First-principles data

We ran r2SCAN meta-GGA on the La-Ag-In-Al compound La2Ag3InAl4 in No. 115 and found that its mean Bader charge (La) is 1.48 e, its mean Bader charge (Ag) is -1.80 e, its mean Bader charge (In) is -0.85 e and its mean Bader charge (Al) is 0.82 e.